Relaxed structures from a DFT study of SiMe3Cl adsorbed on AlN(10-10), with one F on each top Al and one H on each top N

They can include metastable forms and reference structures, such as a clean host or a free molecule. Learned potentials proposed many of the starting structures, and made any amorphous part.

A slab (Al48C3ClF12H21N48Si), relaxed in r2SCAN+rVV10 with the first 60 atoms held:
134
Lattice="10.556 0 0 -4.6852 8.7729 0 0 0 33" pbc="T T F"
F 1.662 0.183 5
F 4.399 1.645 5
F 7.137 3.107 5
F -0.681 4.57 5
F 2.057 6.031 5
F 4.794 7.494 5
H 8.136 1.237 5.637
H 0.318 2.699 5.636
H 3.056 4.161 5.636
H 5.794 5.623 5.637
H -2.025 7.085 5.637
H 0.713 8.548 5.637
Al 1.38 0.71 6.552
N 8.307 0.917 6.597
Al 4.118 2.172 6.552
N 0.489 2.379 6.597
Al 6.856 3.635 6.552
N 3.227 3.841 6.597
Al -0.963 5.097 6.552
N 5.964 5.304 6.597
Al 1.775 6.559 6.552
N -1.854 6.766 6.597
Al 4.513 8.021 6.552
N 0.884 8.228 6.597
Al 6.636 0.751 7.45
Al -1.182 2.213 7.45
Al 1.556 3.675 7.45
Al 4.294 5.137 7.45
Al -3.524 6.599 7.45
Al -0.787 8.061 7.45
N 3.015 0.944 7.467
N 5.753 2.406 7.467
N -2.066 3.868 7.467
N 0.672 5.33 7.467
N 3.41 6.792 7.467
N -4.408 8.254 7.467
N 6.924 0.213 9.236
N -0.894 1.675 9.236
N 1.843 3.137 9.236
N 4.581 4.599 9.236
N -3.237 6.062 9.236
N -0.499 7.524 9.236
Al 0 0 9.25
Al 2.738 1.462 9.25
Al 5.476 2.924 9.25
Al -2.342 4.386 9.25
Al 0.395 5.848 9.25
Al 3.133 7.311 9.25
Al 5.278 0.001 10.14
Al 8.015 1.463 10.14
Al 0.197 2.925 10.14
Al 2.935 4.387 10.14
Al 5.673 5.849 10.14
Al -2.146 7.311 10.14
N 1.646 0.213 10.15
N 4.383 1.675 10.15
N 7.121 3.137 10.151
N -0.697 4.6 10.151
N 2.041 6.062 10.15
N 4.779 7.524 10.15
Al 1.369 0.732 11.939
N 8.293 0.944 11.93
Al 4.107 2.195 11.94
N 0.474 2.406 11.93
Al 6.844 3.656 11.942
N 3.212 3.868 11.929
Al -0.975 5.118 11.941
N 5.95 5.33 11.93
Al 1.763 6.58 11.939
N -1.869 6.792 11.93
Al 4.502 8.042 11.939
N 0.869 8.255 11.928
Al 6.646 0.733 12.827
N 3.015 0.945 12.842
Al -1.172 2.195 12.831
N 5.751 2.408 12.845
Al 1.566 3.656 12.828
N -2.066 3.869 12.845
Al 4.305 5.116 12.829
N 0.671 5.331 12.842
Al -3.513 6.578 12.832
N 3.41 6.791 12.84
Al -0.777 8.042 12.828
N -4.408 8.254 12.841
Al -0.011 0.023 14.623
N 6.921 0.214 14.608
Al 2.726 1.484 14.626
N -0.895 1.676 14.616
Al 5.467 2.942 14.634
N 1.844 3.14 14.61
Al -2.35 4.401 14.635
N 4.582 4.597 14.615
Al 0.383 5.868 14.628
N 7.32 6.057 14.619
Al 3.121 7.334 14.622
N -0.5 7.522 14.61
N 1.658 0.188 15.47
Al 8.026 1.438 15.529
N 4.394 1.646 15.482
Al 0.211 2.904 15.531
N 7.136 3.106 15.482
Al 2.942 4.372 15.521
N -0.678 4.573 15.484
Al 5.68 5.833 15.523
N 2.055 6.04 15.475
Al -2.135 7.295 15.525
N 4.791 7.5 15.468
Al 0.602 8.751 15.521
H 1.487 0.51 16.43
H 4.237 1.952 16.449
H -0.865 4.877 16.448
H 1.885 6.357 16.436
H 4.618 7.82 16.427
H 7.015 3.414 16.456
F 8.29 0.846 17.066
F 0.539 2.345 17.065
F 3.203 3.878 17.089
F 5.908 5.356 17.102
F -1.858 6.822 17.093
F 0.889 8.225 17.076
H 5.264 3.159 18.074
H 6.131 1.596 18.308
Cl -1.971 3.801 18.582
C 5.694 2.467 18.801
H 4.873 2.114 19.431
H 6.011 5.604 19.654
Si 6.959 3.352 19.835
C 6.322 4.967 20.484
H 8.05 1.336 20.737
H 5.46 4.805 21.136
H 7.088 5.494 21.055
C 7.64 2.252 21.167
H 8.433 2.751 21.726
H 6.851 1.973 21.871

A slab (Al48C3ClF12H21N48Si), relaxed in r2SCAN+rVV10 with the first 60 atoms held:
134
Lattice="10.556 0 0 -4.6852 8.7729 0 0 0 33" pbc="T T F"
F 1.662 0.183 5
F 4.399 1.645 5
F 7.137 3.107 5
F -0.681 4.57 5
F 2.057 6.031 5
F 4.794 7.494 5
H 8.136 1.237 5.637
H 0.318 2.699 5.636
H 3.056 4.161 5.636
H 5.794 5.623 5.637
H -2.025 7.085 5.637
H 0.713 8.548 5.637
Al 1.38 0.71 6.552
N 8.307 0.917 6.597
Al 4.118 2.172 6.552
N 0.489 2.379 6.597
Al 6.856 3.635 6.552
N 3.227 3.841 6.597
Al -0.963 5.097 6.552
N 5.964 5.304 6.597
Al 1.775 6.559 6.552
N -1.854 6.766 6.597
Al 4.513 8.021 6.552
N 0.884 8.228 6.597
Al 6.636 0.751 7.45
Al -1.182 2.213 7.45
Al 1.556 3.675 7.45
Al 4.294 5.137 7.45
Al -3.524 6.599 7.45
Al -0.787 8.061 7.45
N 3.015 0.944 7.467
N 5.753 2.406 7.467
N -2.066 3.868 7.467
N 0.672 5.33 7.467
N 3.41 6.792 7.467
N -4.408 8.254 7.467
N 6.924 0.213 9.236
N -0.894 1.675 9.236
N 1.843 3.137 9.236
N 4.581 4.599 9.236
N -3.237 6.062 9.236
N -0.499 7.524 9.236
Al 0 0 9.25
Al 2.738 1.462 9.25
Al 5.476 2.924 9.25
Al -2.342 4.386 9.25
Al 0.395 5.848 9.25
Al 3.133 7.311 9.25
Al 5.278 0.001 10.14
Al 8.015 1.463 10.14
Al 0.197 2.925 10.14
Al 2.935 4.387 10.14
Al 5.673 5.849 10.14
Al -2.146 7.311 10.14
N 1.646 0.213 10.15
N 4.383 1.675 10.15
N 7.121 3.137 10.151
N -0.697 4.6 10.151
N 2.041 6.062 10.15
N 4.779 7.524 10.15
Al 1.368 0.732 11.94
N 8.293 0.944 11.93
Al 4.106 2.194 11.939
N 0.473 2.405 11.93
Al 6.844 3.656 11.94
N 3.212 3.868 11.928
Al -0.974 5.118 11.94
N 5.95 5.331 11.93
Al 1.764 6.581 11.94
N -1.869 6.792 11.93
Al 4.502 8.043 11.941
N 0.87 8.255 11.929
Al 6.648 0.73 12.83
N 3.014 0.944 12.842
Al -1.17 2.191 12.832
N 5.753 2.405 12.84
Al 1.566 3.656 12.827
N -2.065 3.867 12.841
Al 4.303 5.12 12.827
N 0.673 5.331 12.842
Al -3.515 6.581 12.831
N 3.409 6.794 12.845
Al -0.777 8.043 12.827
N -4.408 8.255 12.845
Al -0.007 0.014 14.634
N 6.925 0.21 14.615
Al 2.726 1.481 14.627
N 9.663 1.67 14.62
Al 5.463 2.948 14.622
N 1.842 3.135 14.609
Al -2.353 4.409 14.623
N 4.578 4.6 14.607
Al 0.383 5.87 14.625
N -3.237 6.062 14.616
Al 3.124 7.328 14.634
N -0.498 7.526 14.609
N 1.665 0.186 15.483
Al 8.023 1.447 15.524
N 4.397 1.653 15.475
Al 0.208 2.908 15.525
N 7.134 3.113 15.468
Al 2.945 4.364 15.52
N -0.684 4.574 15.47
Al 5.684 5.824 15.528
N 2.052 6.032 15.481
Al -2.131 7.29 15.531
N 4.794 7.492 15.482
Al 0.6 8.758 15.521
H 1.479 0.491 16.447
H 4.227 1.97 16.436
H 6.96 3.434 16.428
H -0.855 4.897 16.43
H 1.895 6.338 16.448
H 4.673 7.801 16.455
F 8.248 0.971 17.105
F 0.487 2.434 17.092
F 3.231 3.836 17.075
F 5.947 5.232 17.066
F -1.801 6.729 17.064
F 0.859 8.263 17.089
H 2.927 7.552 18.073
H 3.778 5.973 18.258
Cl -4.315 8.187 18.57
C 3.355 6.835 18.777
H 2.534 6.474 19.404
H 8.364 1.151 19.758
Si 4.638 7.672 19.826
C 8.694 0.483 20.555
H 5.752 5.622 20.604
H 9.468 0.991 21.131
C 5.347 6.511 21.09
H 7.845 0.29 21.216
H 6.149 6.984 21.658
H 4.572 6.192 21.792

A slab (Al48C3ClF12H21N48Si), relaxed in r2SCAN+rVV10 with the first 60 atoms held:
134
Lattice="10.556 0 0 -4.6852 8.7729 0 0 0 33" pbc="T T F"
F 1.662 0.183 5
F 4.399 1.645 5
F 7.137 3.107 5
F -0.681 4.57 5
F 2.057 6.031 5
F 4.794 7.494 5
H 8.136 1.237 5.637
H 0.318 2.699 5.636
H 3.056 4.161 5.636
H 5.794 5.623 5.637
H -2.025 7.085 5.637
H 0.713 8.548 5.637
Al 1.38 0.71 6.552
N 8.307 0.917 6.597
Al 4.118 2.172 6.552
N 0.489 2.379 6.597
Al 6.856 3.635 6.552
N 3.227 3.841 6.597
Al -0.963 5.097 6.552
N 5.964 5.304 6.597
Al 1.775 6.559 6.552
N -1.854 6.766 6.597
Al 4.513 8.021 6.552
N 0.884 8.228 6.597
Al 6.636 0.751 7.45
Al -1.182 2.213 7.45
Al 1.556 3.675 7.45
Al 4.294 5.137 7.45
Al -3.524 6.599 7.45
Al -0.787 8.061 7.45
N 3.015 0.944 7.467
N 5.753 2.406 7.467
N -2.066 3.868 7.467
N 0.672 5.33 7.467
N 3.41 6.792 7.467
N -4.408 8.254 7.467
N 6.924 0.213 9.236
N -0.894 1.675 9.236
N 1.843 3.137 9.236
N 4.581 4.599 9.236
N -3.237 6.062 9.236
N -0.499 7.524 9.236
Al 0 0 9.25
Al 2.738 1.462 9.25
Al 5.476 2.924 9.25
Al -2.342 4.386 9.25
Al 0.395 5.848 9.25
Al 3.133 7.311 9.25
Al 5.278 0.001 10.14
Al 8.015 1.463 10.14
Al 0.197 2.925 10.14
Al 2.935 4.387 10.14
Al 5.673 5.849 10.14
Al -2.146 7.311 10.14
N 1.646 0.213 10.15
N 4.383 1.675 10.15
N 7.121 3.137 10.151
N -0.697 4.6 10.151
N 2.041 6.062 10.15
N 4.779 7.524 10.15
Al 1.369 0.731 11.939
N 8.293 0.944 11.93
Al 4.106 2.194 11.939
N 0.474 2.406 11.93
Al 6.845 3.656 11.941
N 3.212 3.868 11.928
Al -0.974 5.118 11.942
N 5.951 5.331 11.93
Al 1.763 6.58 11.94
N -1.869 6.792 11.931
Al 4.502 8.042 11.939
N 0.87 8.255 11.929
Al 6.647 0.732 12.828
N 3.015 0.943 12.84
Al -1.172 2.195 12.831
N 5.752 2.406 12.842
Al 1.565 3.657 12.827
N -2.067 3.869 12.845
Al 4.304 5.118 12.826
N 0.671 5.332 12.845
Al -3.512 6.578 12.833
N 3.409 6.792 12.841
Al -0.775 8.041 12.829
N -4.408 8.253 12.841
Al 10.543 0.021 14.623
N 6.922 0.213 14.61
Al 2.726 1.485 14.622
N -0.895 1.676 14.616
Al 5.466 2.944 14.627
N 1.843 3.139 14.608
Al -2.351 4.401 14.635
N 4.583 4.598 14.608
Al 0.386 5.866 14.634
N -3.233 6.058 14.621
Al 3.122 7.332 14.626
N -0.498 7.522 14.614
N 1.657 0.19 15.468
Al 8.026 1.438 15.532
N 4.394 1.65 15.475
Al 0.21 2.903 15.527
N 7.132 3.105 15.482
Al 2.95 4.366 15.519
N -0.68 4.571 15.482
Al 5.681 5.831 15.524
N 2.059 6.036 15.482
Al -2.135 7.297 15.525
N 4.793 7.498 15.47
Al 0.602 8.757 15.522
H 1.49 0.507 16.429
H 4.226 1.969 16.436
H 6.981 3.427 16.445
H 1.888 6.34 16.447
H 4.62 7.82 16.429
H -0.87 4.847 16.455
F 8.314 0.855 17.065
F 0.542 2.362 17.072
F 3.229 3.827 17.072
F 5.913 5.328 17.09
F -1.858 6.853 17.104
F 0.874 8.26 17.088
H 1.183 4.644 18.102
H 0.237 6.17 18.25
Cl 8.448 3.839 18.571
C 0.703 5.343 18.79
H 1.489 5.763 19.423
H 0.535 2.244 19.768
Si -0.542 4.443 19.834
C 0.167 2.893 20.564
H -1.762 6.432 20.608
H -0.583 2.345 21.137
C -1.314 5.564 21.095
H 1.002 3.129 21.229
H -2.094 5.049 21.658
H -0.561 5.921 21.802

A slab (Al48C3ClF12H21N48Si), relaxed in r2SCAN+rVV10 with the first 60 atoms held:
134
Lattice="10.556 0 0 -4.6852 8.7729 0 0 0 33" pbc="T T F"
F 1.662 0.183 5
F 4.399 1.645 5
F 7.137 3.107 5
F -0.681 4.57 5
F 2.057 6.031 5
F 4.794 7.494 5
H 8.136 1.237 5.637
H 0.318 2.699 5.636
H 3.056 4.161 5.636
H 5.794 5.623 5.637
H -2.025 7.085 5.637
H 0.713 8.548 5.637
Al 1.38 0.71 6.552
N 8.307 0.917 6.597
Al 4.118 2.172 6.552
N 0.489 2.379 6.597
Al 6.856 3.635 6.552
N 3.227 3.841 6.597
Al -0.963 5.097 6.552
N 5.964 5.304 6.597
Al 1.775 6.559 6.552
N -1.854 6.766 6.597
Al 4.513 8.021 6.552
N 0.884 8.228 6.597
Al 6.636 0.751 7.45
Al -1.182 2.213 7.45
Al 1.556 3.675 7.45
Al 4.294 5.137 7.45
Al -3.524 6.599 7.45
Al -0.787 8.061 7.45
N 3.015 0.944 7.467
N 5.753 2.406 7.467
N -2.066 3.868 7.467
N 0.672 5.33 7.467
N 3.41 6.792 7.467
N -4.408 8.254 7.467
N 6.924 0.213 9.236
N -0.894 1.675 9.236
N 1.843 3.137 9.236
N 4.581 4.599 9.236
N -3.237 6.062 9.236
N -0.499 7.524 9.236
Al 0 0 9.25
Al 2.738 1.462 9.25
Al 5.476 2.924 9.25
Al -2.342 4.386 9.25
Al 0.395 5.848 9.25
Al 3.133 7.311 9.25
Al 5.278 0.001 10.14
Al 8.015 1.463 10.14
Al 0.197 2.925 10.14
Al 2.935 4.387 10.14
Al 5.673 5.849 10.14
Al -2.146 7.311 10.14
N 1.646 0.213 10.15
N 4.383 1.675 10.15
N 7.121 3.137 10.151
N -0.697 4.6 10.151
N 2.041 6.062 10.15
N 4.779 7.524 10.15
Al 1.369 0.732 11.941
N 8.292 0.944 11.929
Al 4.106 2.194 11.94
N 0.475 2.406 11.931
Al 6.843 3.656 11.939
N 3.211 3.868 11.93
Al -0.974 5.118 11.94
N 5.95 5.331 11.928
Al 1.764 6.58 11.939
N -1.868 6.793 11.93
Al 4.502 8.043 11.94
N 0.869 8.254 11.93
Al 6.646 0.732 12.828
N 3.014 0.945 12.845
Al -1.171 2.192 12.829
N 5.752 2.406 12.842
Al 1.567 3.653 12.833
N -2.066 3.867 12.841
Al 4.303 5.118 12.826
N 0.673 5.329 12.841
Al -3.515 6.582 12.827
N 3.41 6.793 12.841
Al -0.777 8.044 12.831
N -4.409 8.256 12.845
Al -0.009 0.018 14.634
N 6.924 0.215 14.61
Al 2.73 1.477 14.634
N 9.661 1.673 14.614
Al 5.464 2.943 14.626
N 1.843 3.133 14.621
Al -2.355 4.41 14.622
N 4.58 4.598 14.608
Al 0.384 5.872 14.623
N 7.317 6.063 14.609
Al 3.121 7.333 14.626
N -0.5 7.525 14.616
N 1.659 0.183 15.482
Al 8.023 1.447 15.521
N 4.403 1.649 15.482
Al 0.203 2.909 15.526
N 7.135 3.115 15.475
Al 2.945 4.371 15.524
N -0.685 4.577 15.469
Al 5.682 5.826 15.519
N 2.053 6.036 15.471
Al -2.134 7.289 15.528
N 4.789 7.494 15.482
Al 0.606 8.752 15.532
H 4.219 1.953 16.446
H 6.963 3.432 16.435
H -0.856 4.894 16.429
H 1.883 6.359 16.43
H 4.633 7.804 16.448
H 1.538 0.494 16.455
F 8.28 0.948 17.089
F 0.417 2.434 17.106
F 3.232 3.898 17.09
F 5.971 5.293 17.072
F -1.871 6.711 17.072
F 0.931 8.189 17.065
H 6.457 7.445 18.109
H 10.353 0.292 18.174
Cl 3.056 0.954 18.572
C 6.099 8.248 18.756
H 5.301 7.83 19.377
Si 1.614 0.088 19.83
H -1.848 6.743 19.972
H 0.619 2.262 20.393
C -2.221 7.463 20.702
C 1.053 1.442 20.968
H -1.377 7.817 21.296
H -2.917 6.946 21.368
H 1.884 1.839 21.552
H 0.294 1.071 21.661
